First-principles data

r2SCAN with half a core hole run on low-density non-crystalline InGaZnO₄ (mass density 5.53 g/cm³), O atom (neighbours Zn at 1.86 Å (which has 3 O), In at 2.03 Å (4 O), In at 2.19 Å (6 O); 2.82 Å from the defect) at an O vacancy (charge +2; the missing O was bonded to 2 In and 1 Ga; nearest metals In at 2.4 Å, In at 2.5 Å, Ga at 2.9 Å, Ga at 3.0 Å and Zn at 3.1 Å), broadening width 1 eV, energies corrected to reproduce the experimental peak in ZnO (remark: not checked against measurements; a learned potential made the glass) finished: oxygen K-edge photoabsorption cross section at peak 1 of 3 = 1.06 Mb, absolute height of the 2nd of 3 peaks in the oxygen K-edge absorption spectrum = 0.84 Mb, maximum cross-section of the 3rd of 3 peaks in the O K-edge absorption spectrum = 0.47 Mb
transition-state theory on HSE06-D3(BJ)//r2SCAN+rVV10 run on amorphous SiO2 with 4.1 OH per nm², reaction [C5H13O2Si]* + Ru(PhEt)(Et-chd) → [C5H13O2Si]Ru(PhEt)* + Et-chd (Ru(PhEt)(Et-chd) = (1-ethyl-1,4-cyclohexadiene)(ethylbenzene)ruthenium) at a full inhibitor layer of trimethoxy(propyl)silane (bound by Si(nPr)(OMe)3 + H* → SiC5H13O2* + CH4O; 2.8 per nm²), 1.45 nm² cell, gas at 10 Pa (remark: not checked against measurements; crowded by its periodic images; from a constrained structure, not a true saddle; one patch of a glass that a learned potential made; the constraint may raise the top; the slab has a lower form; the true top may be higher; with estimated vibrations) finished: activation energy for reaction out of the adsorbed state from the Arrhenius equation at 250 °C = 3.09 eV, log k (base 10, k in s⁻¹) for the surface reaction from the adsorbed state at 250 °C = -16.8
transition-state theory on r2SCAN+rVV10 run on hydroxylated monoclinic HfO₂(1̄11) with 2.3 terminal and 2.3 bridging OH/nm², reaction O-H* + O-HfI3* → (O)2HfI2* + HI (later ligand exchange; following O-H* + HfI4 → O-HfI3* + HI; the grafted Hf is bonded to two O and one OH of the surface), 1.31 nm² simulation cell (remark: this method missed its lab check on barriers; the products lie above the transition state) finished: common logarithm of the reaction rate constant over the barrier (s⁻¹) at T = 100 °C = -2.1, common logarithm of the reaction rate constant over the barrier (s⁻¹) at T = 200 °C = 1.2, common logarithm of the reaction rate constant over the barrier (s⁻¹) at T = 300 °C = 3.3, common logarithm of the reaction rate constant over the barrier (s⁻¹) at T = 400 °C = 4.8
harmonic transition-state theory on optB88-vdW//rev-vdW-DF2 run on SiSiSi(ads) → Si₂(ads) + Si(ads) on the Ru(101̄5) surface (remark: the same calculation in rev-vdW-DF2 missed its lab check on barriers; an adsorbate's atoms are at most weakly bonded to each other; the barrier may be too low, as DFT didn't follow the whole path) finished: log10 k_fwd (s⁻¹) at 200 °C = 3.1, log10 k_fwd (s⁻¹) at 300 °C = 4.8, log10 k_fwd (s⁻¹) at 400 °C = 5.9, log10(k_rev/s⁻¹) at 300 °C, per site at unit coverages = 2.8
transition-state theory on rev-vdW-DF2//r2SCAN+rVV10 run on Mo(110) (clean surface), reaction HfCp(OMe)3 → Hf(OMe)3* + C5H5* (HfCp(OMe)3 = (cyclopentadienyl)trimethoxohafnium), supercell area 1.12 nm², p_gas = 10 Pa (remark: this method missed its lab check on sticking probabilities; crowded by its periodic images; from a constrained structure, not a true saddle; the product can fall back, so it assumes a further step that takes 1 s; with estimated vibrations) finished: log₁₀ of the net reaction rate per surface site (s⁻¹) at 150 °C, side reactions ignored = 3.0, log₁₀ of the net reaction rate per surface site (s⁻¹) at 250 °C, side reactions ignored = 3.9, log₁₀ of the net reaction rate per surface site (s⁻¹) at 350 °C, side reactions ignored = 3.5, log₁₀ of the net reaction rate per surface site (s⁻¹) at 450 °C, side reactions ignored = 3.0